HSE06@PBE run on orthorhombic Ga₃As₂Sb [Imm2], under biaxial strain of -1% in the (100) plane finished: calculated E_g^dir = 0.901 eV